{"compound": "bimolecular gas-phase exchange BCl₃ + SiH₂I₂ → BCl₂I + SiH₂ClI", "method": "transition-state theory with Eckart tunneling on CCSD(T)//ωB97X-D3(BJ)", "remark": "not checked against measurements; its basis overbinds saddles with such heavy atoms, so the barrier is probably too low", "log10 k at 100 °C (high-pressure limit, k in cm³ molecule⁻¹ s⁻¹)": -32.4, "log10 k at 200 °C (high-pressure limit, k in cm³ molecule⁻¹ s⁻¹)": -28.7, "log10 k at 300 °C (high-pressure limit, k in cm³ molecule⁻¹ s⁻¹)": -26.2, "log10 k at 400 °C (high-pressure limit, k in cm³ molecule⁻¹ s⁻¹)": -24.4}
{"compound": "the gas-phase reaction Ru(EtCp)2 + SiH(NH2)3 → RuH(EtCp) + Si(NH2)3(cyclo[C(CH2CH3)CHCHCHCH])", "system": "second reactant: a molecular model of a hydride on nitride; surface modeled: silicon nitride", "method": "transition-state theory with Eckart tunneling on ωB97M-V//ωB97X-D3(BJ)", "remark": "not checked against measurements; in ωB97M-V at 300 °C it's limited by the products' separation, so only an upper bound; another of the model's groups binds in the highest saddle, which may lie too low", "log10 k at 100 °C (high-pressure limit, k in cm³ molecule⁻¹ s⁻¹)": -56.7, "log10 k at 200 °C (high-pressure limit, k in cm³ molecule⁻¹ s⁻¹)": -46.2, "log10 k at 300 °C (high-pressure limit, k in cm³ molecule⁻¹ s⁻¹)": -39.3, "log10 k at 400 °C (high-pressure limit, k in cm³ molecule⁻¹ s⁻¹)": -34.6}
{"compound": "bimolecular gas-phase exchange SiH(CH₃)₃ + SiH₂Cl₂ → SiCl(CH₃)₃ + SiH₃Cl", "method": "transition-state theory with Eckart tunneling on ωB97M-V//ωB97X-D3(BJ)", "remark": "not checked against measurements", "log10 k at 100 °C (high-pressure limit, k in cm³ molecule⁻¹ s⁻¹)": -34.8, "log10 k at 200 °C (high-pressure limit, k in cm³ molecule⁻¹ s⁻¹)": -30.4, "log10 k at 300 °C (high-pressure limit, k in cm³ molecule⁻¹ s⁻¹)": -27.6, "log10 k at 400 °C (high-pressure limit, k in cm³ molecule⁻¹ s⁻¹)": -25.5}
{"compound": "gas-phase ligand-transfer reaction between WO₂Cl₂ and SiH₃N(CH₃)₂ that yields WO₂(N(CH₃)₂)Cl and SiH₃Cl", "method": "transition-state theory with Eckart tunneling on PW6B95-D3(BJ)//ωB97X-D3(BJ)", "remark": "not checked against measurements", "log10 k at 100 °C (high-pressure limit, k in cm³ molecule⁻¹ s⁻¹)": -18.0, "log10 k at 200 °C (high-pressure limit, k in cm³ molecule⁻¹ s⁻¹)": -17.6, "log10 k at 300 °C (high-pressure limit, k in cm³ molecule⁻¹ s⁻¹)": -17.3, "log10 k at 400 °C (high-pressure limit, k in cm³ molecule⁻¹ s⁻¹)": -17.0}
{"compound": "the gas-phase protolysis Rh(CH2CHCHCH2)Cp + N2H4 → Rh(CH2CHCHCH2)(NH2NH) + CpH", "method": "transition-state theory with Eckart tunneling on PW6B95-D3(BJ)//ωB97X-D3(BJ)", "remark": "the same calculation in ωB97M-V missed its lab check on rates", "log10 k at 100 °C (high-pressure limit, k in cm³ molecule⁻¹ s⁻¹)": -36.0, "log10 k at 200 °C (high-pressure limit, k in cm³ molecule⁻¹ s⁻¹)": -31.6, "log10 k at 300 °C (high-pressure limit, k in cm³ molecule⁻¹ s⁻¹)": -28.6, "log10 k at 400 °C (high-pressure limit, k in cm³ molecule⁻¹ s⁻¹)": -26.6}
{"compound": "the gas-phase protolysis NbF5 + HN(CH3)2 → Nb(N(CH3)2)F4 + HF", "method": "transition-state theory with Eckart tunneling on PW6B95-D3(BJ)//ωB97X-D3(BJ)", "remark": "the same calculation in ωB97M-V missed its lab check on rates; the pair may be trapped as a complex", "log10 k at 100 °C (high-pressure limit, k in cm³ molecule⁻¹ s⁻¹)": -19.4, "log10 k at 200 °C (high-pressure limit, k in cm³ molecule⁻¹ s⁻¹)": -18.2, "log10 k at 300 °C (high-pressure limit, k in cm³ molecule⁻¹ s⁻¹)": -17.3, "log10 k at 400 °C (high-pressure limit, k in cm³ molecule⁻¹ s⁻¹)": -16.6}
{"compound": "abstraction Zn(C₂H₅)₂(g) + OH(g) → Zn(C₂H₄)(C₂H₅)(g) + H₂O(g)", "method": "transition-state theory with Eckart tunneling on CCSD(T)//ωB97X-D3(BJ)", "remark": "this method's rates of abstraction were about tenfold off measurements; in ωB97M-V at 300 °C it's limited by collisions, so only an upper bound; overstated, as the saddle lies below the reactants; its basis overbinds saddles with such heavy atoms, so the barrier is probably too low", "log10 k at 100 °C (high-pressure limit, k in cm³ molecule⁻¹ s⁻¹)": -9.2, "log10 k at 200 °C (high-pressure limit, k in cm³ molecule⁻¹ s⁻¹)": -9.2, "log10 k at 300 °C (high-pressure limit, k in cm³ molecule⁻¹ s⁻¹)": -9.2, "log10 k at 400 °C (high-pressure limit, k in cm³ molecule⁻¹ s⁻¹)": -9.1}
{"compound": "the gas-phase oxidative addition Rh(acac)(CO) + CH4 → RhH(acac)(CH3)(CO)", "system": "acac: acetylacetonate", "method": "transition-state theory with Eckart tunneling on PBE0-D3(BJ)//ωB97X-D3(BJ)", "remark": "the same calculation in ωB97M-V missed its lab check on rates; overstated, as the saddle lies below the reactants; may be far slower at low pressure", "log10 k at 100 °C (high-pressure limit, k in cm³ molecule⁻¹ s⁻¹)": -10.0, "log10 k at 200 °C (high-pressure limit, k in cm³ molecule⁻¹ s⁻¹)": -10.6, "log10 k at 300 °C (high-pressure limit, k in cm³ molecule⁻¹ s⁻¹)": -11.0, "log10 k at 400 °C (high-pressure limit, k in cm³ molecule⁻¹ s⁻¹)": -11.2}
{"compound": "bimolecular gas-phase exchange WCl₆ + AlH₃ → WHCl₅ + AlH₂Cl", "method": "transition-state theory with Eckart tunneling on PBE0-D3(BJ)//ωB97X-D3(BJ)", "remark": "not checked against measurements; part of the path wasn't followed, so the barrier may be higher", "log10 k at 100 °C (high-pressure limit, k in cm³ molecule⁻¹ s⁻¹)": -14.2, "log10 k at 200 °C (high-pressure limit, k in cm³ molecule⁻¹ s⁻¹)": -13.8, "log10 k at 300 °C (high-pressure limit, k in cm³ molecule⁻¹ s⁻¹)": -13.5, "log10 k at 400 °C (high-pressure limit, k in cm³ molecule⁻¹ s⁻¹)": -13.3}
{"compound": "gas-phase silylation reaction In(CH₃)₃ + SiHCl₃ → In(SiCl₃)(CH₃)₂ + CH₄", "method": "transition-state theory with Eckart tunneling on ωB97M-V//ωB97X-D3(BJ)", "remark": "not checked against measurements", "log10 k at 100 °C (high-pressure limit, k in cm³ molecule⁻¹ s⁻¹)": -33.2, "log10 k at 200 °C (high-pressure limit, k in cm³ molecule⁻¹ s⁻¹)": -29.5, "log10 k at 300 °C (high-pressure limit, k in cm³ molecule⁻¹ s⁻¹)": -27.0, "log10 k at 400 °C (high-pressure limit, k in cm³ molecule⁻¹ s⁻¹)": -25.2}
{"compound": "bimolecular gas-phase exchange TiCl₄ + Al(CH₃)₃ → Ti(CH₃)Cl₃ + Al(CH₃)₂Cl", "method": "transition-state theory with Eckart tunneling on CCSD(T)//ωB97X-D3(BJ)", "remark": "not checked against measurements; overstated, as the saddle lies below the reactants; its basis overbinds saddles with such heavy atoms, so the barrier is probably too low", "log10 k at 100 °C (high-pressure limit, k in cm³ molecule⁻¹ s⁻¹)": -13.4, "log10 k at 200 °C (high-pressure limit, k in cm³ molecule⁻¹ s⁻¹)": -13.6, "log10 k at 300 °C (high-pressure limit, k in cm³ molecule⁻¹ s⁻¹)": -13.7, "log10 k at 400 °C (high-pressure limit, k in cm³ molecule⁻¹ s⁻¹)": -13.7}
{"compound": "bimolecular gas-phase exchange CrO₂Cl₂ + BH₃ → CrH(O)₂Cl + BH₂Cl", "method": "transition-state theory with Eckart tunneling on PW6B95-D3(BJ)//ωB97X-D3(BJ)", "remark": "not checked against measurements; overstated, as the saddle lies below the reactants", "log10 k at 100 °C (high-pressure limit, k in cm³ molecule⁻¹ s⁻¹)": -11.1, "log10 k at 200 °C (high-pressure limit, k in cm³ molecule⁻¹ s⁻¹)": -11.5, "log10 k at 300 °C (high-pressure limit, k in cm³ molecule⁻¹ s⁻¹)": -11.7, "log10 k at 400 °C (high-pressure limit, k in cm³ molecule⁻¹ s⁻¹)": -11.9}
{"compound": "gas-phase reaction GeH₄ + CH₃OH → GeH₃OCH₃ + H₂", "method": "transition-state theory with Eckart tunneling on ωB97M-V//ωB97X-D3(BJ)", "remark": "this method missed its lab check on rates", "log10 k at 100 °C (high-pressure limit, k in cm³ molecule⁻¹ s⁻¹)": -36.9, "log10 k at 200 °C (high-pressure limit, k in cm³ molecule⁻¹ s⁻¹)": -31.8, "log10 k at 300 °C (high-pressure limit, k in cm³ molecule⁻¹ s⁻¹)": -28.4, "log10 k at 400 °C (high-pressure limit, k in cm³ molecule⁻¹ s⁻¹)": -26.0}
{"compound": "gas-phase oxidative addition MoCp(CO)(NO) + HCl → MoHCpCl(CO)(NO)", "method": "transition-state theory with Eckart tunneling on CCSD(T)//ωB97X-D3(BJ) (ωB97X-V for some structures)", "remark": "the same calculation in ωB97M-V missed its lab check on rates; in ωB97M-V at 300 °C it's limited by collisions, so only an upper bound; overstated, as the saddle lies below the reactants; may be far slower at low pressure; its basis overbinds saddles with such heavy atoms, so the barrier is probably too low", "log10 k at 100 °C (high-pressure limit, k in cm³ molecule⁻¹ s⁻¹)": -9.4, "log10 k at 200 °C (high-pressure limit, k in cm³ molecule⁻¹ s⁻¹)": -9.4, "log10 k at 300 °C (high-pressure limit, k in cm³ molecule⁻¹ s⁻¹)": -9.3, "log10 k at 400 °C (high-pressure limit, k in cm³ molecule⁻¹ s⁻¹)": -9.3}
{"compound": "bimolecular gas-phase exchange GeCl₄ + Si₂H₆ → GeHCl₃ + SiH₃SiH₂Cl", "method": "transition-state theory with Eckart tunneling on PBE0-D3(BJ)//ωB97X-D3(BJ)", "remark": "not checked against measurements", "log10 k at 100 °C (high-pressure limit, k in cm³ molecule⁻¹ s⁻¹)": -35.6, "log10 k at 200 °C (high-pressure limit, k in cm³ molecule⁻¹ s⁻¹)": -30.9, "log10 k at 300 °C (high-pressure limit, k in cm³ molecule⁻¹ s⁻¹)": -27.9, "log10 k at 400 °C (high-pressure limit, k in cm³ molecule⁻¹ s⁻¹)": -25.7}
{"compound": "gas-phase insertion NbH3Cp2 + SiH2 → NbH2(SiH3)Cp2", "method": "transition-state theory with Eckart tunneling on r2SCAN-D4//ωB97X-D3(BJ)", "remark": "the same calculation in ωB97M-V missed its lab check on rates; in ωB97M-V at 300 °C it's limited by collisions, so only an upper bound; overstated, as the saddle lies below the reactants; may be far slower at low pressure", "log10 k at 100 °C (high-pressure limit, k in cm³ molecule⁻¹ s⁻¹)": -9.4, "log10 k at 200 °C (high-pressure limit, k in cm³ molecule⁻¹ s⁻¹)": -9.3, "log10 k at 300 °C (high-pressure limit, k in cm³ molecule⁻¹ s⁻¹)": -9.3, "log10 k at 400 °C (high-pressure limit, k in cm³ molecule⁻¹ s⁻¹)": -9.2}
{"compound": "bimolecular gas-phase exchange GaF₃ + SiH₂Cl₂ → GaClF₂ + SiH₂ClF", "method": "transition-state theory with Eckart tunneling on ωB97M-V//ωB97X-D3(BJ)", "remark": "not checked against measurements; overstated, as the saddle lies below the reactants", "log10 k at 100 °C (high-pressure limit, k in cm³ molecule⁻¹ s⁻¹)": -10.1, "log10 k at 200 °C (high-pressure limit, k in cm³ molecule⁻¹ s⁻¹)": -10.9, "log10 k at 300 °C (high-pressure limit, k in cm³ molecule⁻¹ s⁻¹)": -11.4, "log10 k at 400 °C (high-pressure limit, k in cm³ molecule⁻¹ s⁻¹)": -11.8}
{"compound": "H + NbBr₅ → HBr + NbBr₄ (abstraction, gas phase)", "method": "transition-state theory with Eckart tunneling on r2SCAN-D4//ωB97X-D3(BJ)", "remark": "not checked against measurements", "log10 k at 100 °C (high-pressure limit, k in cm³ molecule⁻¹ s⁻¹)": -8.8, "log10 k at 200 °C (high-pressure limit, k in cm³ molecule⁻¹ s⁻¹)": -8.9, "log10 k at 300 °C (high-pressure limit, k in cm³ molecule⁻¹ s⁻¹)": -8.9, "log10 k at 400 °C (high-pressure limit, k in cm³ molecule⁻¹ s⁻¹)": -9.0}
{"compound": "vapor-phase conversion of Ru(C₆H₆) into RuH(C₆H₆)(NH₂) via NH₃ oxidative addition", "method": "transition-state theory with Eckart tunneling on r2SCAN-D4//ωB97X-D3(BJ) (ωB97X-V for some structures)", "remark": "the same calculation in ωB97M-V missed its lab check on rates; needs a change of spin, so may be far slower; may be far slower at low pressure", "log10 of the high-pressure-limit rate constant (cm³ molecule⁻¹ s⁻¹) for the triplet pathway at 100 °C": -9.5, "log10 of the high-pressure-limit rate constant (cm³ molecule⁻¹ s⁻¹) for the triplet pathway at 200 °C": -9.9, "log10 of the high-pressure-limit rate constant (cm³ molecule⁻¹ s⁻¹) for the triplet pathway at 300 °C": -10.2, "log10 of the high-pressure-limit rate constant (cm³ molecule⁻¹ s⁻¹) for the triplet pathway at 400 °C": -10.4}
{"compound": "the gas-phase reaction HN(CH3)2 + SiF(OSiH3)3 → HF + Si(OSiH3)3(N(CH3)2)", "system": "second reactant: a molecular model of a fluoride; surface modeled: silica", "method": "transition-state theory with Eckart tunneling on PW6B95-D3(BJ)//ωB97X-D3(BJ)", "remark": "not checked against measurements", "log10 k at 100 °C (high-pressure limit, k in cm³ molecule⁻¹ s⁻¹)": -25.1, "log10 k at 200 °C (high-pressure limit, k in cm³ molecule⁻¹ s⁻¹)": -23.2, "log10 k at 300 °C (high-pressure limit, k in cm³ molecule⁻¹ s⁻¹)": -21.9, "log10 k at 400 °C (high-pressure limit, k in cm³ molecule⁻¹ s⁻¹)": -20.9}
{"compound": "the gas-phase abstraction SiCl(CH3)3 + H → Si(CH3)3 + HCl", "method": "transition-state theory with Eckart tunneling on ωB97M-V//ωB97X-D3(BJ)", "log10 k at 100 °C (high-pressure limit, k in cm³ molecule⁻¹ s⁻¹)": -22.9, "log10 k at 200 °C (high-pressure limit, k in cm³ molecule⁻¹ s⁻¹)": -20.3, "log10 k at 300 °C (high-pressure limit, k in cm³ molecule⁻¹ s⁻¹)": -18.6, "log10 k at 400 °C (high-pressure limit, k in cm³ molecule⁻¹ s⁻¹)": -17.4}
{"compound": "formation of MoH(O)(BH₂O)Cl₂ from MoO₂Cl₂ and BH₃ via gas-phase addition", "method": "transition-state theory with Eckart tunneling on PW6B95-D3(BJ)//ωB97X-D3(BJ)", "remark": "not checked against measurements; in ωB97M-V at 300 °C it's limited by collisions, so only an upper bound; overstated, as the saddle lies below the reactants; may be far slower at low pressure", "log10 k at 100 °C (high-pressure limit, k in cm³ molecule⁻¹ s⁻¹)": -9.2, "log10 k at 200 °C (high-pressure limit, k in cm³ molecule⁻¹ s⁻¹)": -9.2, "log10 k at 300 °C (high-pressure limit, k in cm³ molecule⁻¹ s⁻¹)": -9.2, "log10 k at 400 °C (high-pressure limit, k in cm³ molecule⁻¹ s⁻¹)": -9.3}
{"compound": "gas-phase ligand exchange SiHCl3 + Al(N(CH3)2)3 → SiHCl2N(CH3)2 + Al(N(CH3)2)2Cl", "method": "transition-state theory with Eckart tunneling on ωB97M-V//ωB97X-D3(BJ)", "remark": "not checked against measurements; overstated, as the saddle lies below the reactants", "log10 k at 100 °C (high-pressure limit, k in cm³ molecule⁻¹ s⁻¹)": -13.5, "log10 k at 200 °C (high-pressure limit, k in cm³ molecule⁻¹ s⁻¹)": -13.9, "log10 k at 300 °C (high-pressure limit, k in cm³ molecule⁻¹ s⁻¹)": -14.2, "log10 k at 400 °C (high-pressure limit, k in cm³ molecule⁻¹ s⁻¹)": -14.4}
{"compound": "H + ReF₆ → HF + ReF₅ (abstraction, gas phase)", "method": "transition-state theory with Eckart tunneling on ωB97M-V//ωB97X-D3(BJ)", "remark": "not checked against measurements; strong spin-orbit coupling is left out", "log10 k at 100 °C (high-pressure limit, k in cm³ molecule⁻¹ s⁻¹)": -13.8, "log10 k at 200 °C (high-pressure limit, k in cm³ molecule⁻¹ s⁻¹)": -13.0, "log10 k at 300 °C (high-pressure limit, k in cm³ molecule⁻¹ s⁻¹)": -12.5, "log10 k at 400 °C (high-pressure limit, k in cm³ molecule⁻¹ s⁻¹)": -12.1}
{"compound": "gas-phase oxygen transfer Ir(acac)(CO) + N2O → IrO(acac)(CO) + N2", "system": "acac: acetylacetonate", "method": "transition-state theory with Eckart tunneling on PBE0-D3(BJ)//ωB97X-D3(BJ)", "remark": "the same calculation in ωB97M-V missed its lab check on rates; needs a change of spin, so may be far slower; strong spin-orbit coupling is left out", "log10 of the high-pressure-limit rate constant (cm³ molecule⁻¹ s⁻¹) for the singlet pathway at 100 °C": -17.4, "log10 of the high-pressure-limit rate constant (cm³ molecule⁻¹ s⁻¹) for the singlet pathway at 200 °C": -16.7, "log10 of the high-pressure-limit rate constant (cm³ molecule⁻¹ s⁻¹) for the singlet pathway at 300 °C": -16.2, "log10 of the high-pressure-limit rate constant (cm³ molecule⁻¹ s⁻¹) for the singlet pathway at 400 °C": -15.8}
{"compound": "gas-phase abstraction Ru(EtCp)(dmpd) + H → Ru(cyclo[C(CH2CH2)CHCHCHCH])(dmpd) + H2", "system": "dmpd: 2,4-dimethylpentadienyl", "method": "transition-state theory with Eckart tunneling on PW6B95-D3(BJ)//ωB97X-D3(BJ)", "remark": "not checked against measurements", "log10 k at 100 °C (high-pressure limit, k in cm³ molecule⁻¹ s⁻¹)": -15.4, "log10 k at 200 °C (high-pressure limit, k in cm³ molecule⁻¹ s⁻¹)": -14.4, "log10 k at 300 °C (high-pressure limit, k in cm³ molecule⁻¹ s⁻¹)": -13.7, "log10 k at 400 °C (high-pressure limit, k in cm³ molecule⁻¹ s⁻¹)": -13.2}
{"compound": "bimolecular gas-phase exchange Si(OCH₃)₄ + BH₃ → SiH(OCH₃)₃ + BH₂OCH₃", "method": "transition-state theory with Eckart tunneling on ωB97M-V//ωB97X-D3(BJ)", "remark": "not checked against measurements; overstated, as the saddle lies below the reactants", "log10 k at 100 °C (high-pressure limit, k in cm³ molecule⁻¹ s⁻¹)": -16.1, "log10 k at 200 °C (high-pressure limit, k in cm³ molecule⁻¹ s⁻¹)": -15.6, "log10 k at 300 °C (high-pressure limit, k in cm³ molecule⁻¹ s⁻¹)": -15.3, "log10 k at 400 °C (high-pressure limit, k in cm³ molecule⁻¹ s⁻¹)": -15.0}
{"compound": "gas-phase protolysis WH2Cp2 + HCl → WHCp2Cl + H2", "method": "transition-state theory with Eckart tunneling on PBE0-D3(BJ)//ωB97X-D3(BJ)", "remark": "the same calculation in ωB97M-V missed its lab check on rates", "log10 k at 100 °C (high-pressure limit, k in cm³ molecule⁻¹ s⁻¹)": -29.0, "log10 k at 200 °C (high-pressure limit, k in cm³ molecule⁻¹ s⁻¹)": -25.5, "log10 k at 300 °C (high-pressure limit, k in cm³ molecule⁻¹ s⁻¹)": -23.2, "log10 k at 400 °C (high-pressure limit, k in cm³ molecule⁻¹ s⁻¹)": -21.6}
{"compound": "gas-phase oxygen transfer CoCp(CO) + N2O → CoOCp(CO) + N2", "method": "transition-state theory with Eckart tunneling on PW6B95-D3(BJ)//ωB97X-D3(BJ)", "remark": "the same calculation in ωB97M-V missed its lab check on rates; part of the path wasn't followed, so the barrier may be higher", "log10 k at 100 °C (high-pressure limit, k in cm³ molecule⁻¹ s⁻¹)": -26.7, "log10 k at 200 °C (high-pressure limit, k in cm³ molecule⁻¹ s⁻¹)": -23.9, "log10 k at 300 °C (high-pressure limit, k in cm³ molecule⁻¹ s⁻¹)": -22.1, "log10 k at 400 °C (high-pressure limit, k in cm³ molecule⁻¹ s⁻¹)": -20.8}
{"compound": "gas-phase reaction MoO₂I₂ + HCl → MoO₂ClI + HI", "method": "transition-state theory with Eckart tunneling on PW6B95-D3(BJ)//ωB97X-D3(BJ)", "remark": "the same calculation in ωB97M-V missed its lab check on rates", "log10 k at 100 °C (high-pressure limit, k in cm³ molecule⁻¹ s⁻¹)": -21.7, "log10 k at 200 °C (high-pressure limit, k in cm³ molecule⁻¹ s⁻¹)": -19.9, "log10 k at 300 °C (high-pressure limit, k in cm³ molecule⁻¹ s⁻¹)": -18.7, "log10 k at 400 °C (high-pressure limit, k in cm³ molecule⁻¹ s⁻¹)": -17.8}
{"compound": "gas-phase silylation Ru(CH3)Cp(CO)2 + Si2H6 → Ru(SiH3)Cp(CO)2 + SiH3CH3", "method": "transition-state theory with Eckart tunneling on ωB97M-V//ωB97X-D3(BJ)", "remark": "not checked against measurements; part of the path wasn't followed, so the barrier may be higher", "log10 k at 100 °C (high-pressure limit, k in cm³ molecule⁻¹ s⁻¹)": -36.8, "log10 k at 200 °C (high-pressure limit, k in cm³ molecule⁻¹ s⁻¹)": -32.2, "log10 k at 300 °C (high-pressure limit, k in cm³ molecule⁻¹ s⁻¹)": -29.3, "log10 k at 400 °C (high-pressure limit, k in cm³ molecule⁻¹ s⁻¹)": -27.1}
{"compound": "gas-phase silylation reaction CuCl + SiHCl₃ → Cu(SiCl₃) + HCl", "method": "transition-state theory with Eckart tunneling on PBE0-D3(BJ)//ωB97X-D3(BJ)", "remark": "not checked against measurements", "log10 k at 100 °C (high-pressure limit, k in cm³ molecule⁻¹ s⁻¹)": -23.9, "log10 k at 200 °C (high-pressure limit, k in cm³ molecule⁻¹ s⁻¹)": -21.5, "log10 k at 300 °C (high-pressure limit, k in cm³ molecule⁻¹ s⁻¹)": -20.0, "log10 k at 400 °C (high-pressure limit, k in cm³ molecule⁻¹ s⁻¹)": -18.9}